First-principles data

## amorphous SiO2 with 4.1 OH per nm², reaction O-H* + MoO2Br2 → O-MoO2Br* + HBr at a full inhibitor layer of bis(dimethylamino)dimethylsilane (bound by SiMe2(NMe2)2 + H* → SiC4H12N* + C2H7N; 2.1 per nm²), 1.45 nm² cell
optB88-vdW//r2SCAN+rVV10 results
remark: not checked against measurements; one patch of a glass that a learned potential made; the slab has a lower form
reaction energy to the adsorbed products, relative to the separated reactants: -0.19 eV
ΔE, separated reactants → separated products: -0.10 eV

## charge-compensated wurtzite GaN with 2.08% of the cation sites and 2.08% of the N sites vacant, Ga47N47 cell at zero stress, uniform ferroelectric switching through the h-BN-like structure
HSE06 on r2SCAN+rVV10 geometries results
remark: not checked against measurements
polarisation switching barrier: 420.0 meV per formula unit

## OH-terminated amorphous Al2O3 (7.2 OH nm⁻²), reaction O-H* + MoCl5 → O-MoCl4* + HCl at a full inhibitor layer of CF3C2H4SH (bound by CF3C2H4SH + OH* → C3H4SF3* + H2O; 2.7 per nm²), supercell area 1.11 nm², p_gas = 10 Pa
transition-state theory on r2SCAN+rVV10 results
remark: not checked against measurements; an unconfirmed saddle; one patch of a glass that a learned potential made; other bonds change too; the slab has a lower form; with estimated vibrations
log10 of the first-order pre-exponential factor for reaction of the adsorbed species in s⁻¹ at 400 °C: 13.2
log10 of the rate constant from the adsorbed state in s⁻¹ at 400 °C: -2.2

## amorphous InGaZnO4 of low density (5.24 g/cm³), O atom (bonded to 3 In; 3.19 Å from the defect) at an O vacancy holding one H (charge +1; as H on metal; the missing O was bonded to 1 In, 1 Ga and 1 Zn; nearest metals Zn at 1.9 Å, In at 2.2 Å, Zn at 2.7 Å, Ga at 2.9 Å and In at 3.2 Å)
HSE06 on r2SCAN geometries results
remark: such values missed their lab check; a learned potential made the glass
C_Q (e²qQ/h) of ¹⁷O: -5.18 MHz

## hydroxylated bixbyite In2O3(111), with 3.4 bridging OH per nm², after replacing 2.3 OH per nm² by Cl, 1.78 nm² cell
rev-vdW-DF2//r2SCAN+rVV10 results
vacuum-level shift ΔE_vac from the unmodified surface, with the slab-interior potential as reference: 1.24 eV

## TiO2/SnO2 superlattice (rutile phase, (100) stacking), space group P2, 1 then 3 cation planes repeated, stress-free, crystal axes of the rutile prototype
PBEsol on r2SCAN+rVV10 geometries results
remark: not checked against measurements
mean O Born charge Z* parallel to a: -2.25 e
⟨Z*_bb⟩ of O: -2.28 e
site-averaged BEC of O along c: -2.47 e

## AlN in P63mc, ordered alloy with As on 1 of 8 N sites, wurtzite structure, neutral Al8N7As cell of symmetry P3m1, in shear on (10-10) along [-12-10], other stresses relaxed
PBEsol results
true shear stress at a shear strain of 19.2%: 10.8 GPa
true shear stress at a shear strain of 21%: 10.9 GPa
true shear stress at a shear strain of 24.5%: 11.3 GPa
true shear stress at a shear strain of 26.2%: 11.4 GPa
true shear stress at a shear strain of 27.1%: 11.3 GPa
true shear stress at a shear strain of 28%: -13.1 GPa

## bare Pt(111), reaction BuSH → SBu* + H* (by S-H scission; BuSH = butanethiol), 1.07 nm² cell
r2SCAN+rVV10 results
remark: its electronic state is in doubt
d_TS(S–H) of the bond cleaved in the reaction: 1.91 Å
lower bound on the magnitude of the imaginary vibrational frequency at the transition state: 210 cm^-1
zero-point correction to the TS energy referenced to the separated reactants: -0.12 eV

## a-SiN:H ([H] = 20 at.%, cell composition Si44N62H26), reaction Si-N + NH3 → Si-NH2 + H-N of one molecule with one Si-N bond, attack on Si bonded to 4 N, cleaving one typical 1.72 Å bond to N that links 3 Si, at 123° and 147° to that bond
r2SCAN on r2SCAN+rVV10 geometries results
remark: barely checked against measurements; the glass is a bond-switching model; other bonds change too; probably about 0.2 eV too low, to judge by coupled cluster on molecules; the attacked bond doesn't fully break
TS energy (relative to the isolated molecule and bare glass): 4.13 eV
activation energy E_a from the lowest-energy pre-reaction state at the bond: 4.10 eV

## gaseous TaO(OH)2, name: dihydroxooxotantalum
ωB97X-D3(BJ) results
length of the shortest bond between central Ta and ligand O: 1.721 Å
center-to-ligand d_max(Ta–O): 1.912 Å
min ∠O-Ta-O: 117 °
largest O–Ta–O bond angle: 123 °

## tetragonal (P42/nmc) Hf0.5Zr0.5O2 with Mg on 6.25% of the cation sites and compensating vacancies on 3.12% of the O sites, clamped to the polar phase's (001) plane at +2% biaxial strain, in its own lowest orientation, one quasi-random Hf15Zr15Mg2O62 cell
r2SCAN+rVV10 results
remark: the tetragonal cell is distorted, and is tetragonal only on average
V/N_cation: 34.41 Å³
average in-plane normal stress, (σ_1 + σ_2)/2, tension positive: 8.1 GPa

## c-Si, O–Pt complex (O_i–Pt_Si), charge +1, spin 1/2, about Cs symmetry, nucleus: Pt with 4 Si at 2.33 to 2.37 Å, part of the defect and with the most spin
DD-PBE0 on HSE06 geometries results
remark: probably depends on the cell's size
net spin within the atom's Voronoi cell: 0.142 electrons

## elementary step N(CH3)2* → CH3NCH2* + H* at the Al/Ni-terminated (110) surface of NiAl
harmonic transition-state theory on r2SCAN+rVV10//rev-vdW-DF2 results
remark: the same calculation in rev-vdW-DF2 missed its lab check on barriers
log10 k_fwd (s⁻¹) at 200 °C: 6.2
log10 k_fwd (s⁻¹) at 300 °C: 7.3
log10 k_fwd (s⁻¹) at 400 °C: 8.1
common logarithm of the rate constant of the back reaction in s⁻¹ per site, at 300 °C and unit coverages: 6.9

## non-crystalline In–Ga–Zn oxide with [In]:[Ga]:[Zn] = 1:1:4, O atom (bonded to 1 In and 3 Zn; 2.99 Å from the defect) at an O vacancy (charge 0; the missing O was bonded to 1 Ga and 3 Zn; nearest metals Zn at 1.5 Å, Ga at 1.6 Å, Zn at 2.2 Å, Zn at 2.6 Å and Zn at 2.8 Å)
HSE06 on r2SCAN geometries results
remark: such values missed their lab check; a learned potential made the glass; includes a lasting rearrangement of the glass; the sign means little, as η is near 1
C_Q (e²qQ/h) of ¹⁷O: -2.31 MHz

## hydroxylated monoclinic ZrO2(001) with 7.5 bridging OH/nm², reaction O-H* + HfCl4 → O-HfCl3* + HCl (first ligand exchange), 1.07 nm² surface cell
r2SCAN+rVV10 results
remark: not checked against measurements
binding energy before reaction (negative if bound): -2.75 eV
energy of reaction between isolated reactants and isolated products: -1.59 eV
energy of reaction from isolated reactants to isolated products, at the best site identified: -2.08 eV
reaction energy excluding product desorption (separated reactants to adsorbed products): -2.14 eV
desorption energy of the gaseous product: 0.55 eV

## Ru(C2H4)(a) → Ru(a) + C2H4(a) on the (0001) face of ruthenium
optB88-vdW//rev-vdW-DF2 results
remark: the same calculation in rev-vdW-DF2 missed its lab check
E_a from the adsorbed reactant: 0.51 eV

## baddeleyite-type HfO2, Mo in an interstitial position, charge -1, spin 1/2, about C1 symmetry, nucleus: Mo with 5 O at 2.12 to 2.36 Å and 3 Hf at 2.53 to 2.82 Å, part of the defect and with the most spin
r2SCAN on HSE06 geometries results
remark: transition-metal guests' couplings missed their lab check; the orbital term is left out, and may be large
isotropic ⁹⁵Mo hyperfine coupling a: 76.2 MHz
axial ⁹⁵Mo hyperfine coupling b (A∥ = a + 2b): 21.9 MHz

## CH3F adsorbed on bare C54-TiSi2(001), coverage 0.64 per nm², intact
rev-vdW-DF2 results
remark: not checked against measurements; the thin slab distorts; the surface is metastable, as it has a lower form
adsorption energy (negative if bound): -0.62 eV

## gaseous CoMe2⁺, triplet, cation of: dimethylcobalt
ωB97X-D3(BJ) results
ZPVE: 1.942 eV

## monoclinic HfZrO4 in Pc, substitutional Fe impurity at the Hf site, polar orthorhombic phase, Hf and Zr in alternate (001) planes, charge +2, spin 2, about C1 symmetry
r2SCAN on HSE06 geometries results
remark: a lower, rearranged state exists; the ground state is unsure
spin population summed over all Fe atoms: 2.47 electrons
spin population summed over all Hf atoms: 0.00 electrons
spin population summed over all O atoms: 1.52 electrons
spin population summed over all Zr atoms: 0.01 electrons

## elementary step MoNCl3* + H* → MoNCl2* + HCl* on β-Mo2N(001) with mixed Mo/N termination
harmonic transition-state theory on optB88-vdW//rev-vdW-DF2 results
remark: the same calculation in rev-vdW-DF2 missed its lab check on barriers; the program warned about an electronic state; only an estimate, as no saddle converged
base-10 logarithm of the per-site forward rate constant in s⁻¹ at 200 °C and unit coverages: -10.5
base-10 logarithm of the per-site forward rate constant in s⁻¹ at 300 °C and unit coverages: -6.2
base-10 logarithm of the per-site forward rate constant in s⁻¹ at 400 °C and unit coverages: -3.3
common logarithm of the rate constant of the back reaction in s⁻¹ per site, at 300 °C and unit coverages: 10.9

## Al–Cl scission in adsorbed Al(N(CH3)2)2Cl yielding surface-bound Al(N(CH3)2)2 and Cl fragments on Al-terminated γ-TiAl(110)
r2SCAN+rVV10//rev-vdW-DF2 results
remark: this method puts whole depositions too far uphill; the slab's lower magnetic state isn't used
ΔE_r (each adsorbed species calculated separately): 0.40 eV

## gaseous Mo(O)EtCl, name: chloro(ethyl)oxomolybdenum
binary-encounter-Bethe (BEB) theory on Hartree-Fock orbitals with an ωB97M-V threshold results
remark: not checked against measurements; Hartree-Fock's electronic state may differ from DFT's; a ground state's spin is unsure
electron-impact TICS at 50 eV: 13.4 Å²
electron-impact TICS at 70 eV: 14.3 Å²
electron-impact TICS at 100 eV: 14.1 Å²
electron-impact TICS at 200 eV: 11.3 Å²
electron-impact TICS at 500 eV: 6.73 Å²
electron-impact TICS at 1000 eV: 4.10 Å²

## splitting of chemisorbed SiH2Cl2 into adsorbed SiH2Cl and a chlorine adatom on Si-terminated NbSi2(10-12)
rev-vdW-DF2 results
TS Cl···Si distance (bond cleavage): 2.58 Å
imaginary frequency of the transition state (magnitude, rigid slab): 127 cm^-1
net adsorbate charge at the transition state from Bader analysis: -0.94 e
zero-point energy correction to the forward activation energy: -0.02 eV

## LaIrSi-type BaPtAs, crystal structure from r2SCAN
r2SCAN with spin–orbit coupling results
remark: without dispersion, so weakly bound layers or chains may lie too far apart
⟨v_F⟩: 2.80 ×10⁵ m/s

## the transition state in the aqueous oxidation of the Si-Ge bond of SiH2(GeH3)-GeH3 (a cluster model of SiGe) by H2O2 with HCl, 3 further explicit waters, etchant at 1 mol/L, its parts already together, one-step oxidation; at this point: Si-O forms, Ge-O forms, Si-Ge breaks, O-O breaks and H transfer
ωB97M-V/SMD//B3LYP-D4 results
Si-Ge Wiberg bond order (bond to the leaving group): 0.79
partial charge on the central Si from IAO population analysis: 0.43 e
IAO-derived partial atomic charge on the Ge being displaced: 0.28 e
Wiberg index of the developing Si···O bond: 0.25

## Σ51 (117)[1-10] symmetric tilt grain boundary in CsCl-type RuAl
RPBE results
remark: not checked against measurements
γ_GB: 1.388 J m-2

## cubic NiSi2 in Fm-3m, anti-site disordering, degree of long-range order η = 0.89, 1 for perfect order, 0 for a random alloy
PBEsol results
DOS at E_F: 0.27 states/(eV atom)
energy per atom relative to the perfect crystal: 0.052 eV atom⁻¹

## [CoF4]²⁻ in aqueous solution, tetrahedral, quartet
B3LYP-D4/C-PCM with no outer waters results
maximum harmonic vibrational wavenumber: 434 cm^-1

## pristine W(110), Hf(NO3)4 adsorbed on a full inhibitor layer of acetic acid (bound by AcOH → C2H3O2* + ½ H2; 7.4 per nm²), 1.48 nm² supercell
transition-state theory on optB88-vdW//r2SCAN+rVV10 results
remark: not checked against measurements; the adsorbed precursor is ionized, so this holds only at about one per cell; with estimated vibrations
activation energy of non-dissociative desorption at 250 °C (Arrhenius): 1.01 eV
log10 of the molecular desorption rate constant in s⁻¹ at 150 °C: 5.6
log10 of the molecular desorption rate constant in s⁻¹ at 250 °C: 7.9
log10 of the molecular desorption rate constant in s⁻¹ at 350 °C: 9.4

## cleavage of hydrogen from surface-bound CHNH2, with CHNH and H both staying adsorbed, on tetragonal WSi2(112) terminated by silicon
harmonic transition-state theory on r2SCAN+rVV10//rev-vdW-DF2 results
remark: the same calculation in rev-vdW-DF2 missed its lab check on barriers
common logarithm of the rate constant of the back reaction in s⁻¹ per site, at 300 °C and unit coverages: 2.3

## SiCl3I adsorbed on Ni/Si-terminated NiSi(111)
optB88-vdW//rev-vdW-DF2 results
remark: the same calculation in rev-vdW-DF2 missed its lab check
adsorption energy E_ads (negative = bound): -0.67 eV
formation energy (gas-phase reference states: HCl, SiH4, HI, H2): -3.76 eV